First-principles data

According to HSE06, h-Fe3O4 (space group Cmcm) has a calculated band gap of 1.59 eV.

At the r2SCAN level, Ce2 Li2 O2 Se1 Te1 (space group P4mm) shows a heat of formation of -2.53 eV/atom.

At the r²SCAN+rVV10 level, Ag1 Au2 Cl9 K3 (space group P-3m1) shows a volume-normalised absorption cross-section of a small spherical particle in water over 400–700 nm of 19 μm²/μm³ and a volume-normalised absorption cross-section of a small spherical particle in water over 700–1350 nm of 42 μm²/μm³.

At the r2SCAN level, TiFe2Pt8 (space group C2/m) shows a μ_0M_s of 0.56 T and a spin polarization at EF of -11 %.

At the r2SCAN level, omega-Ti shows an electronic density of states at the Fermi level N(EF) of 0.74 per eV per atom.

According to r2SCAN, Hf1 Rh1 Ti2 (space group P4/mmm) has a spectral width of the indefinite-permittivity range of 0.00 eV and a ⟨ε2^inter⟩ (800–2500 nm) of 46.

At the r²SCAN+U+rVV10 level, VO2Te (space group C2/m) shows a mean Bader basin volume V_Bader of V of 7.4 Å3, a mean Bader basin volume V_Bader of O of 13.6 Å3 and a mean Bader basin volume V_Bader of Te of 29.6 Å3.

According to r2SCAN, Pd1 Pt2 Ti2 (space group P4/mbm) has a plasma frequency of 2.91 eV, an rms Fermi velocity ⟨v_F²⟩^(1/2) of 3.28 ×10⁵ m/s, a ρ0 × λ of 22.0 ×10⁻¹⁶ Ω m², a lowest Drude plasma frequency of 2.44 eV, a largest principal value of ωp of 3.67 eV and a resistivity–mean free path product along the best axis of 16.4 ×10⁻¹⁶ Ω m².

At the r²SCAN+rVV10 level, Rb4LaNp3Se8 (space group R-3m) shows a 4p orbital population per Rb atom (occupied states) of 6.0, a VBM-referenced center of mass of the occupied Rb 4p partial DOS of -11.59 eV, a 5d orbital population per La atom (occupied states) of 1.7, a 4f orbital population per La atom (occupied states) of 0.2, a VBM-referenced center of mass of the occupied La 4f partial DOS of -2.03 eV and a 6d orbital population per Np atom (occupied states) of 1.9.

At the r2SCAN level, Al1 Zr5 (space group Cm) shows an electronic density of states at the Fermi level N(EF) of 0.83 per eV per atom.

According to r2SCAN, Ca2AgGaF8 (space group Cmmm) has a hole effective mass along [100] of 1.8 m_0 and a hole effective mass along the c axis of 5.7 m_0.

At the r2SCAN level, Ga3 Ti5 (space group I4/mcm) shows a closest Ga–Ga contact distance of 2.48 Å, a closest Ti–Ti contact distance of 2.48 Å and a minimum Ti–Ga interatomic distance of 2.67 Å.

At the r2SCAN level, HfTiCo2Cu2Al2 (space group P-4m2) shows a mean atoms-in-molecules (AIM) charge on Hf of 1.44 e, a mean atoms-in-molecules (AIM) charge on Ti of 1.34 e, a mean atoms-in-molecules (AIM) charge on Co of -1.45 e, a mean atoms-in-molecules (AIM) charge on Cu of -1.22 e and a mean atoms-in-molecules (AIM) charge on Al of 1.28 e.

At the r2SCAN level, Cs2 F6 Tc1 (space group P-3m1) shows a calculated direct band gap of 2.88 eV.

According to r2SCAN, As3 Ni5 Sr1 (space group Cmcm) has a Re εr at 633 nm wavelength of -5.5 and an imaginary dielectric function ε2(633 nm) of 18.

At the r2SCAN level, Au1 Cu1 Sr2 (space group P21/m) shows an unscreened plasma energy of the conduction electrons of 4.15 eV, a minimum principal-axis bare plasma energy ħω_p,min of 3.28 eV, a lowest plasmon frequency of 4.95 eV, an optical transparency window width ΔE above the plasmon of 0.00 eV, a Q_LSP (−ε′/ε″) at 633 nm of 0.29 and a solar absorptance at zero transmittance of 40 %.

At the r²SCAN+rVV10 level, C5H5Cl2CuNO (space group P21/c) shows a mean Bader basin volume V_Bader of N of 9.3 Å3, a mean Bader basin volume V_Bader of H of 5.8 Å3, a mean Bader basin volume V_Bader of Cu of 11.4 Å3, a mean Bader basin volume V_Bader of C of 10.8 Å3, a mean Bader basin volume V_Bader of O of 11.8 Å3 and a mean Bader basin volume V_Bader of Cl of 31.3 Å3.

At the r2SCAN level, Co2 In1 Mn1 N1 (space group P4/mmm) shows a relative change in magnetic moment per unit volumetric strain, (dM/M)/(dV/V) of 0.61 and a modulus of hydrostatic compression of 180 GPa.

According to r2SCAN, I6 O18 Rb2 Ta1 (space group R-3) has a maximum ρλ over the transport axes of 151 ×10⁻¹⁶ Ω m².

At the r2SCAN level, Fe4 Hf1 Ti1 (space group F-43m) shows a 11 component of the elastic stiffness tensor in Voigt notation of 251 GPa, a 12 component of the elastic stiffness tensor in Voigt notation of 100 GPa and a 44 component of the elastic stiffness tensor in Voigt notation of 107 GPa.

At the r2SCAN level, Ag14 Cu1 In1 (space group Amm2) shows a 5p orbital population per In atom (occupied states) of 2.8 and a band center ε_5p − EF of occupied In states of -3.41 eV.

At the r2SCAN level, Cr1 Sb2 (space group Pnnm) shows a Re εr at 633 nm wavelength of 12 and an imaginary dielectric function ε2(633 nm) of 27.

At the r²SCAN+rVV10 level, Ce2 K2 S6 U1 (space group C2/m) shows an E above hull of 49 meV atom⁻¹, an atomization energy per atom of 5.20 eV/atom, a D_calc of 3.99 g/cm^3 and an energy of formation including the spin-orbit interaction of -2.020 eV/atom.

According to r2SCAN, Ba1 H2 N2 Sr3 (space group Cm) has a minimum Sr–N interatomic distance of 2.58 Å, a minimum Ba–N interatomic distance of 2.67 Å and a minimum Sr–H interatomic distance of 2.73 Å.